interstitial H near the interface of SiO2 with the ±c faces of 4H-SiC, 1.2 Å into the amorphous SiO2 from interface 1, the Si face, (0001), of 4H-SiC against SiO2, bonded to 1 C at charge +2, bonded to 1 Si at charge -1 by TASK (remark: one site in one model; shallow levels aren't counted; includes a wider rearrangement of the stack) → stable charge state q at EF = EV (4H-SiC) 1 e, stable defect charge in the n-type limit (EF = E_CBM) of 4H-SiC -1 e